{"compound": "regular Si-O bond near the interface of SiO2-covered GaN(1-100)", "system": "1.3 Å into the amorphous SiO2 from interface 1, total charge 0, reaction: Si-O + HF → Si-F + H-O", "method": "HISS + transition-state theory with a kT/h prefactor", "remark": "one path at one site in one model; an end point may not be fully relaxed; not checked against measurements", "log10(k_f/s⁻¹) with zero-point energy correction at 125 °C": -9.5, "log10(k_f/s⁻¹) with zero-point energy correction at 400 °C": -0.1, "log10 k_−1 (k_−1 in s⁻¹, reverse step, ZPE-corrected) at 125 °C": 3.7, "log10 k_−1 (k_−1 in s⁻¹, reverse step, ZPE-corrected) at 400 °C": 7.7}
{"compound": "Ge-centred dangling bond with Si₂Ge back-bonds near the SiO2/Si0.5Ge0.5(001) interface with Si0.5Ge0.5 at its own relaxed lattice constant", "system": "0.5 Å into the Si0.5Ge0.5 from interface 2, total charge -1, reaction: Ge-H + H in a bond of the channel → bare Ge + H2", "method": "HISS + transition-state theory with a kT/h prefactor", "remark": "one path at one site in one model; the bonds that change differ from those named; may include a change elsewhere in the stack; the same calculation in HSE06 missed its lab check", "log10(k_f/s⁻¹) with zero-point energy correction at 125 °C": -1.4, "log10(k_f/s⁻¹) with zero-point energy correction at 400 °C": 4.7, "log10 k_−1 (k_−1 in s⁻¹, reverse step, ZPE-corrected) at 125 °C": -6.9, "log10 k_−1 (k_−1 in s⁻¹, reverse step, ZPE-corrected) at 400 °C": 1.4}